wurtzite gallium nitride in #186, As(N)-Ca(Ga) associate, charge 0, spin 1/2, about C3v symmetry, nucleus: Ga with 4 N at 1.96 to 1.97 Å, 3.12 Å from the atom with the most spin by r²SCAN on HSE06 geometries -> C_Q(⁶⁹Ga) 1.47 MHz, N↑ − N↓ in the atom's Voronoi cell 0.001 electrons
β-gallium(III) oxide, point defect Fe(Ga), charge -1, spin 2, on the Ga site with 6 O at a mean 2.00 Å, about Cs symmetry, nucleus: Ga with 4 O at 1.81 to 1.87 Å, 3.34 Å from the atom with the most spin, mean of 2 alike by PBEsol on HSE06 geometries -> C_Q(⁶⁹Ga) 18.4 MHz, N↑ − N↓ in the atom's Voronoi cell 0.006 electrons